Simulation summary

ordered Zr₀.₅Ti₀.₅N [P4/mmm], oxygen dopant on a nitrogen site (ON) (next to 2 Ti and 4 Zr), 1 in 16 by MACE-MPA-0 (machine-learned potential) => ΔE_sub -1.74 eV
WMo3S6Se2 [P3m1], Sb substituting for Se (next to 3 W), 1 in 6 by PBE+D3(BJ) => ΔE_sub 2.18 eV
Zr4C3N [R-3m], S substituting for N, 1 in 4 by MACE-MPA-0 (machine-learned potential) => ΔE_sub 0.96 eV
Pd-Au-Cu compound PdAu₂Cu₅ [P4/mmm], silver dopant on a gold site (AgAu) (next to 8 Cu and 4 Pd), 1 in 8 by PBE => ΔE_sub 0.36 eV
Ba₂GeSe₂Te₂ [P2₁/m], iodine dopant on a tellurium site (ITe) (site 2 of 2), 1 in 8 by MACE-MPA-0 (machine-learned potential) => ΔE_sub -0.46 eV
Cd₃SeTe₂ [P3m1], chlorine dopant on a selenium site (ClSe) (site 1 of 2), 1 in 6 by PBE (remark: doubtful: it includes the strain energy of another functional's geometry) => ΔE_sub 0.20 eV
GeSi₂N₄ [Cc], oxygen dopant on a nitrogen site (ON) (site 4 of 4), 1 in 16 by PBEsol => ΔE_sub 0.58 eV
cobalt palladium silicide (Co₃PdSi₄) [R3], ruthenium dopant on a cobalt site (RuCo), 1 in 12 by r²SCAN (remark: doubtful: it includes the strain energy of another functional's geometry) => ΔE_sub -0.62 eV
TaNbSe2Te2 [P-6m2], Bi substituting for Se, 1 in 8 by PET-OMat-S (machine-learned potential) (remark: doubtful: it includes the strain energy of another functional's geometry) => ΔE_sub 2.00 eV
GeSb₂Te₄ [R3m], magnesium dopant on an antimony site (MgSb) (site 2 of 2), 1 in 8 by LDA (remark: doubtful: it includes the strain energy of another functional's geometry) => ΔE_sub -1.61 eV
yttrium scandium indium nitride (YSc₂InN₄) [I4/mmm], tin dopant on a scandium site (SnSc), 1 in 8 by PET-MAD-S 1.6 (machine-learned potential) => ΔE_sub 4.87 eV
GeSi₁₁ [P3m1], aluminum dopant on a germanium site (AlGe), 1 in 4 by MACE-MPA-0 (machine-learned potential) => ΔE_sub 0.51 eV
ordered MoS₀.₅SeTe₀.₅ [P3m1], antimony dopant on a selenium site (SbSe) (site 1 of 2), 1 in 8 by LDA (remark: doubtful: it includes the strain energy of another functional's geometry) => ΔE_sub 1.87 eV
zincblende Si₀.₅Ge₀.₅ [F4̄3m], phosphorus dopant on a silicon site (PSi), 1 in 16 by rev-vdW-DF2 (remark: doubtful: it includes the strain energy of another functional's geometry) => ΔE_sub 0.57 eV
ordered Mg₀.₅Cd₀.₅S₀.₅Se₀.₅ [Pmm2], antimony dopant on a selenium site (SbSe) (site 1 of 3), 1 in 6 by PBE+D3 (remark: doubtful: it includes the strain energy of another functional's geometry) => ΔE_sub 3.25 eV
ordered Ge₀.₀₆₂₅Si₀.₉₃₇₅ [Amm2], indium dopant on a silicon site (InSi) (site 4 of 8), 1 in 30 by r²SCAN (remark: doubtful: it includes the strain energy of another functional's geometry) => ΔE_sub 1.31 eV
Ag3In [Cmmm], Pt substituting for Ag (site 2 of 2), under +0.5% of biaxial strain in the (110) plane, 1 in 24 by revTPSS (remark: doubtful: it includes the strain energy of another functional's geometry) => ΔE_sub -0.48 eV
Ca-Zr-Pt compound CaZrPt₆ [P4/mmm], tantalum dopant on a zirconium site (TaZr), 1 in 4 by PET-OMAD-S (machine-learned potential) => ΔE_sub 0.95 eV
ordered Al₀.₂₅Ga₀.₇₅N [P3m1], sulfur dopant on a nitrogen site (SN) (site 4 of 4), 1 in 16 by PBE+D3(BJ) (remark: doubtful: it includes the strain energy of another functional's geometry) => ΔE_sub 2.10 eV
PdZnAl4 [R-3m], Ga substituting for Zn, 1 in 4 by PBEsol => ΔE_sub -0.06 eV
Mo₄BCP₂ [P3̄m1], chlorine dopant on a phosphorus site (ClP), 1 in 8 by PET-MAD-S 1.6 (machine-learned potential) => ΔE_sub 0.73 eV
lead tin sulfide (Pb₂SnS₃) [P2₁/m], aluminum dopant on a lead site (AlPb) (site 2 of 2), 1 in 8 by PBE => ΔE_sub -0.06 eV
Co2ZrSi2 [I4/mmm], Sb substituting for Si, 1 in 10 by PBE (remark: doubtful: it includes the strain energy of another functional's geometry) => ΔE_sub 2.12 eV
Ga3Al3AsSb5 [P1], Te substituting for Sb (site 3 of 5), 1 in 10 by PET-MAD-S 1.6+D3(BJ) (machine-learned potential) => ΔE_sub -0.28 eV